Simulation summary

gold (Fm-3m, #225), freestanding 0.95 nm (111) film, 4 atomic layers, 300 K, current along [1-21] by RPBE on rescaled r²SCAN geometries (remark: not checked against measurements) -> ballistic conductance per width (Fermi level shifted by -0.2 eV) 10.2 G₀/nm, ballistic conductance per width (Fermi level shifted by -0.1 eV) 10.3 G₀/nm, ballistic conductance per width (Fermi level shifted by +0.1 eV) 10.8 G₀/nm, ballistic conductance per width (Fermi level shifted by +0.2 eV) 10.8 G₀/nm